Computed values

Q: What does DFT-r2SCAN give for tetragonal YCr4Al8 in #139?
A: The states at the Fermi level is 0.28 per eV per atom.